Relaxed structures from a DFT study of a Ge vacancy near the interface of SiO2 on Si0.5Ge0.5(001) strained to Si

They can include metastable forms and reference structures, such as a clean host or a free molecule. Learned potentials proposed many of the starting structures, and made any amorphous part.

A periodic cell (Ge87H12O138Si178, charge -3, net moment 1 μB), relaxed in HSE06:
415
Lattice="10.8886 10.8886 0 -10.8886 10.8886 0 0.5626 0.159 30.5215" pbc="T T T"
O 2.864 8.17 0.12
O -2.519 2.643 0.249
O -8.015 8.161 0.176
O -2.511 13.538 0.304
Si 1.716 7.078 0.615
Si 3.931 9.312 0.644
Si 1.711 17.967 0.634
Si -6.933 9.315 0.677
Si 4.432 15.038 0.663
Si -6.48 15.053 0.651
Si -1.681 9.046 0.841
Si -9.569 12.149 0.757
Si 1.351 12.097 0.757
Si -3.594 12.398 0.818
Si 7.292 12.414 0.794
Si -3.371 18.237 0.807
Si -1.736 20.008 0.792
Si -1.46 3.76 0.862
Si -3.318 7.301 0.87
Si -1.443 14.654 0.887
Si 2.797 5.38 1.883
Si 2.832 16.287 1.904
Ge -5.232 8.211 1.975
Ge 5.619 8.22 1.963
Si -8.071 10.89 2.035
Si -2.571 16.375 2.039
Ge 0.147 19.122 1.998
Si -2.486 5.465 2.105
Ge 0.136 8.055 2.092
Si 2.795 10.816 2.065
Ge -5.184 13.666 2.066
Ge 5.726 13.665 2.083
Ge 0.154 2.714 2.211
Si -2.582 10.781 2.16
Si 8.309 10.842 2.169
Ge 0.116 13.495 2.203
Ge -6.665 6.771 3.344
Ge 4.179 6.774 3.32
Ge 4.213 12.25 3.377
Ge -6.739 12.35 3.414
Si 1.552 14.954 3.404
Si -3.846 4.132 3.499
Si 1.316 4.407 3.482
Si 1.504 9.448 3.473
Si -3.951 9.489 3.54
Si -9.396 9.568 3.455
Si 6.88 9.559 3.489
Si -3.881 15.032 3.489
Ge -1.171 17.682 3.459
Ge -1.258 1.352 3.582
Ge -1.252 12.13 3.597
Ge -0.834 6.327 3.684
Si 2.749 2.932 4.754
Ge -5.304 5.432 4.847
Si -2.452 8.037 4.754
Si 2.803 8.05 4.843
Si -8.011 8.187 4.763
Ge -5.354 10.902 4.847
Si 2.89 13.634 4.812
Ge -5.349 16.323 4.83
Si -2.587 19.091 4.812
Si -2.502 2.86 4.945
Ge 0.153 10.744 4.938
Ge -10.738 10.86 4.929
Ge 5.531 10.883 4.897
Si -2.571 13.638 4.868
Ge 0.188 16.274 4.857
Si -1.065 4.404 6.03
Ge 1.31 6.429 5.962
Ge 1.524 1.468 6.225
Si 4.147 4.119 6.241
Ge -3.878 6.818 6.237
Si -6.736 9.543 6.219
Si 4.126 9.466 6.197
Ge 1.547 12.227 6.225
Ge 6.993 12.296 6.23
Si 4.204 14.972 6.234
Ge -3.922 17.705 6.224
Ge 1.577 17.699 6.224
Si -1.263 9.401 6.274
Ge -3.927 12.257 6.256
Si -1.221 14.95 6.255
Si -1.273 20.408 6.262
Ge 0.225 8.036 7.541
Ge 0.08 2.898 7.557
Si -2.55 5.355 7.585
Si 2.82 5.495 7.607
Ge -5.313 8.217 7.608
Ge 5.568 8.216 7.633
Si -2.579 10.824 7.624
Si 2.846 10.816 7.631
Si -8.064 10.902 7.604
Ge -5.324 13.671 7.618
Ge 5.593 13.651 7.648
Si -2.582 16.295 7.616
Si 2.881 16.305 7.649
Ge 0.143 19.071 7.623
Si 8.299 10.888 7.652
Ge 0.159 13.61 7.653
Si 1.552 4.094 9.006
Ge -1.244 6.771 8.991
Ge 4.191 6.807 9.049
Si -3.939 9.538 9.039
Si 1.491 9.46 8.992
Si 6.956 9.549 9.036
Ge 4.179 12.24 8.998
Ge -6.711 12.268 9.006
Ge 9.654 12.315 9.012
Si -3.912 14.973 9.033
Si 1.548 14.956 9.039
Si 6.993 14.987 9.036
Ge -1.24 17.668 9.021
Si 1.51 20.438 9.016
Ge -1.26 12.22 9.052
Ge 4.208 17.713 9.053
Si 2.867 2.763 10.425
Ge 0.147 5.389 10.418
Si -2.585 8.158 10.378
Si 2.849 8.21 10.445
Si 8.296 8.176 10.39
Ge 0.149 10.809 10.432
Ge -5.333 10.899 10.424
Ge 5.559 10.894 10.436
Ge 11.017 10.878 10.429
Si 2.885 13.623 10.437
Ge -5.279 16.314 10.448
Ge 0.151 16.275 10.434
Ge 5.609 16.304 10.45
Si 2.841 19.114 10.434
Si -2.592 13.638 10.453
Si 8.296 13.651 10.463
Si 4.219 4.08 11.836
Ge 1.536 6.771 11.834
Si -1.294 9.482 11.792
Si 9.602 9.506 11.784
Si -6.727 9.587 11.831
Si 4.16 9.581 11.835
Ge -9.325 12.244 11.832
Ge 1.557 12.221 11.826
Si 4.217 14.967 11.842
Ge 1.539 17.674 11.835
Si -1.226 4.082 11.855
Ge -3.882 6.809 11.852
Ge -3.976 12.289 11.868
Ge 6.918 12.292 11.87
Si -1.233 14.96 11.854
Ge -3.877 17.695 11.857
Ge 0.173 2.729 13.231
Si 2.916 5.409 13.242
Ge 0.068 8.123 13.195
Ge -5.316 8.246 13.169
Ge 5.574 8.245 13.174
Si -2.658 10.802 13.162
Si 8.229 10.805 13.166
Ge 0.175 13.608 13.224
Si 2.912 16.299 13.241
Ge 0.063 19.023 13.189
Si -2.545 5.415 13.271
Si -8.026 10.893 13.309
Si 2.866 10.889 13.313
Si -2.541 16.304 13.274
Ge -5.343 13.689 13.354
Ge 5.548 13.687 13.359
Si 1.459 9.451 14.544
Ge -1.275 12.14 14.489
Ge 9.614 12.143 14.492
Si 1.46 20.341 14.541
Si 1.591 4.062 14.624
Ge 4.26 6.857 14.61
Si -3.983 9.536 14.64
Si 6.908 9.535 14.643
Si 1.586 14.951 14.619
Ge 4.258 17.749 14.608
Ge -1.253 6.786 14.744
Si -3.873 15.035 14.716
Si 7.017 15.036 14.717
Ge -1.248 17.677 14.743
Ge -6.727 12.29 14.814
Ge 4.16 12.289 14.817
Si 0.049 10.723 15.854
Si -2.521 13.547 15.938
Si 8.368 13.547 15.944
Si 0.048 21.612 15.853
Si 2.799 8.174 15.963
Si 2.797 19.063 15.962
Ge 0.247 5.381 16.054
Ge -5.074 5.716 16.098
Ge 5.816 5.716 16.101
Si -2.647 8.234 16.065
Si 8.246 8.235 16.067
Ge 0.247 16.271 16.054
Si 3.005 2.996 16.208
Ge -5.27 10.882 16.156
Ge 5.62 10.882 16.159
Si 3.002 13.887 16.205
O 1.076 0.865 16.604
O 1.071 11.753 16.613
Si -0.813 3.614 17.212
Si -0.817 14.505 17.208
Si 4.228 4.605 17.336
Si -1.467 9.75 17.337
Si 9.425 9.75 17.34
Si 4.226 15.494 17.332
Si 1.827 6.573 17.368
Si -6.903 9.602 17.352
Si 3.987 9.599 17.356
Si -3.573 12.056 17.393
Si 7.315 12.055 17.398
Si 1.827 17.462 17.369
Si 0.795 2.012 17.709
O 2.286 2.662 17.703
Si 0.791 12.906 17.712
O 2.281 13.558 17.7
Ge -3.955 7.178 17.77
Ge 6.939 7.177 17.772
O 3.068 5.638 17.896
O -2.472 10.938 17.893
O 8.417 10.936 17.896
O 3.069 16.528 17.896
H -7.808 10.557 18.048
H 3.083 10.555 18.052
H -1.239 4.017 18.564
O -5.873 14.864 18.619
H -1.248 14.91 18.558
O 5.015 14.858 18.61
O 1.098 7.196 18.688
O -0.901 8.95 18.659
O -4.076 12.907 18.697
O 6.811 12.901 18.705
O 1.099 18.083 18.689
O -0.9 19.839 18.664
Si -5.555 8.549 18.891
Si 5.341 8.551 18.893
O 0.323 1.255 19.06
O 0.322 12.16 19.07
O -3.345 4.475 19.419
Si -0.255 7.669 19.415
Si -4.567 14.293 19.364
Si 6.319 14.293 19.362
O -3.344 15.365 19.427
Si -0.252 18.558 19.419
O -1.296 6.417 19.472
O -1.293 17.306 19.48
Si -2.877 6.026 19.649
O -4.952 9.838 19.739
O 5.939 9.844 19.738
Si -2.874 16.916 19.654
O -6.133 7.534 20.056
O 4.772 7.534 20.061
Si 0.042 1.26 20.64
Si 0.037 12.151 20.649
O 0.168 8.155 20.899
O -5.041 13.986 20.864
O 5.839 14 20.863
O 0.174 19.045 20.903
O -1.549 12.087 21.021
O 9.345 12.088 21.017
O 0.679 2.616 21.207
O -3.132 6.311 21.244
Si -5.241 10.405 21.229
Si 5.651 10.413 21.227
O -10.18 10.792 21.241
O 0.703 10.791 21.241
O 0.671 13.504 21.231
O -3.132 17.204 21.249
O -6.235 11.672 21.289
O 4.657 11.681 21.286
O -7.621 13.855 21.525
O 3.262 13.859 21.539
Si -6.307 7.673 21.661
Si 4.589 7.68 21.664
Si -6.162 13.228 21.731
Si 4.725 13.235 21.734
O -3.842 10.895 21.843
O 7.051 10.902 21.839
O 1.614 4.973 21.925
Si 0.05 9.444 21.862
Si 0.054 20.335 21.864
O 3.069 7.272 22.022
O 1.603 15.861 21.956
O 3.063 18.153 22.027
Si 1.8 3.355 22.089
O -5.945 9.204 22.068
O 4.947 9.213 22.067
O -1.531 9.711 22.109
O 9.362 9.714 22.108
Si -2.288 11.139 22.119
Si 8.606 11.142 22.117
Si 1.796 14.242 22.11
O -5.337 6.69 22.486
O 5.559 6.703 22.5
Si -3.846 6.112 22.688
Si -3.843 17.002 22.693
Si 2.349 6.082 22.844
Si 2.348 16.973 22.864
O -3.898 15.444 23.149
O -3.895 4.557 23.156
O 0.783 9.162 23.261
O -5.655 13.407 23.258
O 5.235 13.411 23.259
O 0.788 20.057 23.265
O 1.55 2.834 23.591
O 3.485 5.254 23.639
O -2.142 11.816 23.568
O 8.752 11.82 23.564
O 1.553 13.718 23.612
O 3.485 16.146 23.66
O 1.346 6.707 23.934
O -3.135 6.959 23.87
O -3.122 17.833 23.881
O 1.358 17.61 23.96
Si -4.673 14.379 24.103
Si 6.219 14.38 24.108
H 1.97 3.26 24.344
H 1.985 14.143 24.359
Si 0.681 8.083 24.454
Si 0.685 18.987 24.466
O -0.848 7.772 24.784
O -0.844 18.674 24.79
O -3.662 13.443 24.936
O 7.227 13.437 24.938
Si -2.777 12.091 25.019
Si 8.116 12.088 25.017
Si 3.931 5.111 25.175
Si -2.281 7.225 25.221
O -5.552 15.218 25.168
O 5.341 15.215 25.177
Si 3.935 15.995 25.194
Si -2.269 18.108 25.23
O -3.683 10.811 25.461
O 7.217 10.801 25.455
O 2.745 4.221 25.832
O 4.085 6.565 25.834
O 1.407 8.656 25.753
O 2.75 15.097 25.848
O 1.398 19.574 25.767
O 4.086 17.446 25.863
O -2.133 5.824 26.025
O -1.536 12.348 26.015
O 9.355 12.342 26.016
O -2.094 16.708 26.034
O -2.929 8.37 26.171
O 7.962 8.358 26.182
O -5.439 8.832 26.239
O 5.454 8.828 26.225
H -8.019 10.623 26.428
H 2.852 10.612 26.415
Si -3.995 9.559 26.455
Si 6.896 9.552 26.45
O 0.798 2.672 26.689
O 0.803 13.54 26.718
Si 4.568 7.655 26.932
Si -6.322 7.66 26.95
Si 2.16 9.436 26.954
Si -8.723 9.455 26.968
Si 2.069 3.558 27.149
Si -0.703 2.234 27.158
Si -0.704 13.101 27.174
Si 2.071 14.434 27.163
O -1.499 3.616 27.473
Si -1.869 5.2 27.502
O 3.262 8.383 27.546
O -1.485 14.493 27.499
Si -1.86 16.076 27.512
O -7.633 8.388 27.559
O -7.698 13.512 27.827
O 6.921 10.168 27.947
O 3.192 13.509 27.852
O -5.529 15.041 27.921
O 5.351 15.061 27.933
O -5.448 6.847 28.048
O 5.442 6.83 28.022
O 1.079 9.921 28.049
O -3.959 10.172 27.953
O 1.659 4.748 28.138
O 1.66 15.633 28.145
O 1.099 20.839 28.074
O -0.637 6.036 28.158
O -0.64 16.91 28.201
O -3.238 5.384 28.331
O -5.461 12.346 28.292
O 5.447 12.364 28.277
O -3.236 16.265 28.322
O -0.552 12.017 28.369
O 10.359 12.057 28.366
Si -6.263 13.725 28.542
Si 4.635 13.733 28.546
Si -4.818 16.339 28.611
Si 6.071 16.353 28.628
Si -4.701 11.119 29.046
Si 6.18 11.122 29.034
Si 0.608 5.531 29.089
Si 0.15 10.733 29.104
Si 11.038 10.771 29.106
Si 0.618 16.407 29.107
O 9.938 9.754 29.727
O 1.435 6.714 29.798
O -0.911 9.711 29.771
O 5.092 10.236 29.833
O 1.446 17.59 29.822
O -5.769 10.212 29.853
H -3.073 18.147 29.894
H -3.034 7.201 29.958
O -3.608 11.791 30.01
O 7.272 11.773 30.009
O -0.031 4.482 30.111
O -6.441 14.061 30.106
O 4.464 14.055 30.115
O 0.01 15.356 30.151
O -5.077 16.269 30.204
O 5.802 16.276 30.221
H 2.505 2.285 30.279
O 1.025 11.257 30.338
H 2.558 13.174 30.343
O -9.91 11.258 30.386
